Computed values

cubic Mo (space group Im-3m), fluorine atoms randomly occupying molybdenum lattice sites, concentration of 12.0 per 100 host sites
functional: DFT (PBEsol)
remark: the lattice partly rebuilt itself on relaxing
crystal density: 9.61 g cm⁻³
volume change relative to the perfect crystal with the same number of lattice sites (uncertainty at least 0.5 percentage points): -1.5 %

cubic CoSi2 (space group Fm-3m), cobalt atoms randomly occupying silicon lattice sites, 18% Si-site defects, equivalent to 12.1 in every 100 lattice sites, spins initialized ferromagnetically
functional: DFT (PBEsol)
crystal density: 5.65 g cm⁻³
volume change relative to the perfect crystal with the same number of lattice sites (uncertainty at least 0.5 percentage points): -1.1 %

solid Cr(C7H5F3)(CO)3 (C7H5F3 has SMILES FC(F)(F)c1ccccc1), molecular crystal, space group P21/c, 4 formula units per primitive cell
functional: rev-vdW-DF2
ρ_calc: 1.853 g cm⁻³
lattice repeat distance along the unique axis: 11.450 Å
wavenumber of the softest optical mode at Γ: 24 cm-1

cubic NiAl (space group Pm-3m), tin atoms randomly occupying aluminum lattice sites, c = 11.8/100 per lattice site, or 24% relative to Al sites only
functional: DFT (PBEsol)
crystal density: 7.08 g cm⁻³
volume change relative to the perfect crystal with the same number of lattice sites (uncertainty at least 0.5 percentage points): 7.8 %

Rh (space group Fm-3m), randomly placed Re atoms on Rh sites, 12.0 per 100 lattice sites
functional: DFT (PBEsol)
crystal density: 13.8 g cm⁻³
volume change relative to the perfect crystal with the same number of lattice sites (uncertainty at least 0.5 percentage points): 0.8 %

cubic Cu (space group Fm-3m), tungsten atoms randomly occupying copper lattice sites, concentration of 2.9 per 100 host sites
functional: DFT (PBEsol)
crystal density: 9.71 g cm⁻³
volume change relative to the perfect crystal with the same number of lattice sites (uncertainty at least 0.5 percentage points): 1.7 %

solid Dy(C10H10F7O2)3(bipy) (C10H10F7O2 has SMILES CC(C)(C)C(=O)C=C([O-])C(F)(F)C(F)(F)C(F)(F)F), molecular crystal, sp. gr. P21/c, Z(primitive) = 4
functional: rev-vdW-DF2
ρ_calc: 1.738 g cm⁻³
lattice repeat distance along the unique axis: 20.413 Å

orthorhombic NiSi (space group Pnma), chlorine atoms randomly occupying silicon lattice sites, c = 12.0/100 per lattice site, or 24% relative to Si sites only
functional: DFT (PBEsol)
remark: a cell changed shape, which a film might not allow
crystal density: 5.78 g cm⁻³
volume change relative to the perfect crystal with the same number of lattice sites (uncertainty at least 0.5 percentage points): 7.6 %

solid C10H14GeN2 (SMILES CC(C)(C)[N]1[Ge][NH]c2ccccc21), molecular crystal, space group P-1, 16 formula units per primitive cell
functional: rev-vdW-DF2
ρ_calc: 1.508 g cm⁻³

cubic ZrN (space group Fm-3m), molybdenum atoms randomly occupying zirconium lattice sites, c = 12.0/100 per lattice site, or 24% relative to Zr sites only
functional: DFT (PBEsol)
crystal density: 7.78 g cm⁻³
volume change relative to the perfect crystal with the same number of lattice sites (uncertainty at least 0.5 percentage points): -3.9 %

orthorhombic TiSi2 (space group Fddd), zirconium atoms randomly occupying titanium lattice sites, c = 24.8/100 per lattice site, or 74% relative to Ti sites only
functional: DFT (PBEsol)
crystal density: 4.83 g cm⁻³
volume change relative to the perfect crystal with the same number of lattice sites (uncertainty at least 0.5 percentage points): 13.3 %

tetragonal (P42/nmc) HfO2 with S on 1.56% of the anion sites, stress-free, Hf32O63S cell
functional: r²SCAN+rVV10
remark: the tetragonal cell is distorted, and is tetragonal only on average
crystal density: 10.336 g cm⁻³

cubic W (space group Im-3m), platinum atoms randomly occupying tungsten lattice sites, concentration of 12.0 per 100 host sites
functional: DFT (PBEsol)
crystal density: 19.8 g cm⁻³
volume change relative to the perfect crystal with the same number of lattice sites (uncertainty at least 0.5 percentage points): -0.1 %

Zn/W co-substituted Hf0.5Zr0.5O2 (monoclinic, P21/c) with cation fractions of 3.12% and 3.12%, respectively, zero stress, one Hf15Zr15ZnWO64 special quasirandom structure (SQS)
functional: r²SCAN+rVV10
crystal density: 8.015 g cm⁻³
effective frequency of the polar phonons: 341 cm-1

monoclinic (P21/c) HfO2 with Sc on 6.25% of the cation sites and P on 6.25% of the cation sites, stress-free, one quasi-random Hf28Sc2P2O64 cell
functional: r²SCAN+rVV10
crystal density: 9.273 g cm⁻³
effective frequency of the polar phonons: 347 cm-1

amorphous Ti42C17N41
functional: r2SCAN meta-GGA
remark: not checked against measurements; a learned potential made the glass
density: 4.28 g/cm³
rough bulk modulus: 150 GPa

hexagonal Ru (space group P6_3/mmc), tantalum atoms randomly occupying ruthenium lattice sites, concentration of 6.2 per 100 host sites
functional: DFT (PBEsol)
crystal density: 13.1 g cm⁻³
volume change relative to the perfect crystal with the same number of lattice sites (uncertainty at least 0.5 percentage points): 1.8 %

solid Mo(C12H10N3)2(NtBu)2 (C12H10N3 has SMILES c1ccc(N=N[N-]c2ccccc2)cc1), molecular crystal, sp. gr. P21/c, Z(primitive) = 4
functional: rev-vdW-DF2
ρ_calc: 1.338 g cm⁻³
lattice repeat distance along the unique axis: 10.474 Å

solid La(ptac)3(bipy), hypothetical P-1 molecular crystal with 2 formula units in the primitive cell, packing taken from the Ce analog
functional: rev-vdW-DF2
ρ_calc: 1.552 g cm⁻³

solid C8H18S2Te (SMILES CC(C)(C)S[Te]SC(C)(C)C), molecular crystal, space group C2/c, 2 formula units per primitive cell
functional: rev-vdW-DF2
ρ_calc: 1.729 g cm⁻³
lattice repeat distance along the unique axis: 10.093 Å
wavenumber of the softest optical mode at Γ: 37 cm-1